Calculated properties

MoCoB (space group Pnma), crystal structure from r2SCAN, cell edges b, a, c in order of increasing length by r2SCAN -> mean Fermi velocity v_F 2.73 ×10⁵ m/s
the gas-phase reaction AlI3 + H2S → AlI2(SH) + HI by transition-state theory on PBE0-D3(BJ) (remark: not checked against measurements; the saddle lies below the separated products; the barrier from the reactants' complex may be much higher) -> common logarithm of the pseudo-unimolecular rate constant in s⁻¹ at 200 °C with the co-reactant at 100 Pa 2.3, common logarithm of the pseudo-unimolecular rate constant in s⁻¹ at 300 °C with the co-reactant at 100 Pa 2.4, common logarithm of the pseudo-unimolecular rate constant in s⁻¹ at 400 °C with the co-reactant at 100 Pa 2.5
an O vacancy with added H near the interface of amorphous HfO2 on amorphous InGaZnO4, 1.9 Å into the amorphous HfO2 from interface 1 by HSE06 (remark: one site in one model; shallow levels aren't counted; the passivant doesn't stay bonded at the defect; includes a wider rearrangement of the stack) -> thermodynamically stable charge state for all Fermi levels in the gap of amorphous InGaZnO4 3 e
Ge(111), with one F on each top Ge atom, etch step (*Ge)3GeF + HF(g) → (*Ge)2GeF2 + *GeH (HF breaking the Ge-Ge back bond), 1.25 nm² cell by transition-state theory on HSE06-D3(BJ)//r2SCAN+rVV10 with a ωB97M-V cluster correction (remark: r2SCAN+rVV10 missed its lab check on barriers) -> log10 k (k in s⁻¹, reaction from the adsorbed state, 25 °C) -20.8, log10 k (k in s⁻¹, reaction from the adsorbed state, 250 °C) -6.5
wurtzite-type Al0.75Sc0.25N with gallium substituted on 16.7% of the cation sites, (0001) thin film, +2% epitaxial strain, one Al28Sc12Ga8N48 SQS supercell, lowest unconstrained path found for ferroelectric switching of 48 f.u. by HSE06 on r2SCAN+rVV10 geometries -> theoretical bandgap (at the transition state) 3.90 eV
In-Ga-Zn oxide (amorphous, 1:2:1 metal atomic ratio), Zn atom (bonded to 4 O; 3.33 Å from the defect) at an O vacancy (charge +2; the missing O was bonded to 3 Ga; nearest metals Ga at 2.5 Å, Ga at 2.7 Å, Ga at 3.3 Å, Zn at 3.3 Å and Zn at 3.4 Å) by r2SCAN (remark: such values missed their lab check; a learned potential made the glass; includes a lasting rearrangement of the glass; the sign means little, as η is near 1) -> ⁶⁷Zn quadrupole coupling C_Q (eQV_zz/h) 27.1 MHz, electric field gradient asymmetry parameter 0.94
α-quartz SiO2 (space group P3221), As on Si's site next to C on O's site, charge 0, spin 1/2, about C1 symmetry, nucleus: Si with 4 O at 1.60 to 1.64 Å, 2.81 Å from the atom with the most spin by PBEsol on HSE06 geometries -> Voronoi spin population of the atom 0.016 electrons
B2 nickel monoaluminide by LAK (remark: not checked against measurements) -> ballistic-limit conductance per cross-sectional area, current crossing the (001) plane 0.979 ×10¹⁵ S/m², ballistic-limit conductance per cross-sectional area, current crossing the (110) plane 1.03 ×10¹⁵ S/m², ballistic-limit conductance per cross-sectional area, current crossing the (111) plane 1.08 ×10¹⁵ S/m², orientation-averaged ballistic conductance per unit area 1.03 ×10¹⁵ S/m²